Simulation summary

rev-vdW-DF2 run on CCHCHCHCHO adsorbed on Ni(111) finished: closest C(ads)–Ni(surf) contact = 1.84 Å, closest O(ads)–Ni(surf) contact = 2.00 Å, maximum C-C bond length within the adsorbate = 1.47 Å, C–O bond distance in the adsorbate = 1.34 Å
rev-vdW-DF2 run on CH2C(CH2)NC(CH3)NC(CH2)CH2 adsorbed at the Ni-terminated (100) face of δ-Ni2Si, with axes b < a < c finished: closest C(ads)–Ni(surf) contact = 2.02 Å, closest N(ads)–Ni(surf) contact = 1.93 Å, closest N(ads)–Si(surf) contact = 1.85 Å, maximum C-C bond length within the adsorbate = 1.50 Å, longest carbon-nitrogen bond length in the adsorbate = 1.45 Å
rev-vdW-DF2 run on CH3NCH* on Al/Ni-terminated NiAl(110) finished: closest C(ads)–Ni(surf) contact = 1.96 Å, closest C(ads)–Al(surf) contact = 2.25 Å, closest N(ads)–Al(surf) contact = 1.93 Å, closest N(ads)–Ni(surf) contact = 2.05 Å, longest carbon-hydrogen bond length in the adsorbate = 1.11 Å, longest carbon-nitrogen bond length in the adsorbate = 1.47 Å
vdW-DF2 run on Mo(CO)6 on unpassivated NiSi(010) in Pnma notation (short axis = b), coverage 0.89 per nm², intact (remark: the thin slab distorts; the surface is metastable, as it has a lower form; at best metastable, as a reacted form is lower in r2SCAN+rVV10; a bond of the surface opens) finished: shortest bond length between an C atom of the adsorbate and an Ni atom of the surface = 1.93 Å